Simulation summary

Ru2Al3 (I4/mmm, no. 139), gap: HSE06, wavelength: 193, period: 100, width: 30, height: 150 by Meep, on r²SCAN → wire-grid extinction ratio at 193 nm 28.9 dB, wire-grid transmittance at 193 nm 28 %
CdSnBiSb (R3m) by Meep, on r²SCAN+rVV10 → wire-grid extinction ratio at 193 nm 8.6 dB, wire-grid transmittance at 193 nm 26 %
Mo6Fe7 μ phase by Meep, on r²SCAN → wire-grid extinction ratio at 193 nm 13.5 dB, wire-grid transmittance at 193 nm 33 %
Sc2GeTe4 (C2/m, no. 12) by Meep, on r²SCAN with the gap of HSE06 → wire-grid extinction ratio at 193 nm 11.6 dB, wire-grid transmittance at 193 nm 24 %
LaIn2Bi (P4/mmm, no. 123) by Meep, on r²SCAN+rVV10 → wire-grid extinction ratio at 193 nm 10.0 dB, wire-grid transmittance at 193 nm 28 %
MnCo5Ga2 (I4/mmm, no. 139) by Meep, on r²SCAN → wire-grid extinction ratio at 193 nm 24.1 dB, wire-grid transmittance at 193 nm 29 %
Ni6Si2B (P-62m) by Meep, on r²SCAN → wire-grid extinction ratio at 193 nm 25.8 dB, wire-grid transmittance at 193 nm 29 %
BiTe (P-3m1) by Meep, on r²SCAN+D4 → wire-grid extinction ratio at 193 nm 8.4 dB, wire-grid transmittance at 193 nm 23 %
Ca4YTe5 (I4/mmm, no. 139) by Meep, on r²SCAN+rVV10 → wire-grid extinction ratio at 193 nm 24.1 dB, wire-grid transmittance at 193 nm 29 %
CuIn3Sb2Te2 (P-4m2) by Meep, on r²SCAN+rVV10 with the gap of HSE06 → wire-grid extinction ratio at 193 nm 15.7 dB, wire-grid transmittance at 193 nm 29 %
delafossite CuGaO2 (R-3m) by Meep, on r²SCAN+U with the gap of HSE06 → wire-grid extinction ratio at 193 nm 24.7 dB, wire-grid transmittance at 193 nm 28 %
ZnIn2SnSb4 (I-42m, no. 121) by Meep, on r²SCAN+rVV10 with the gap of HSE06 → wire-grid extinction ratio at 193 nm 11.7 dB, wire-grid transmittance at 193 nm 29 %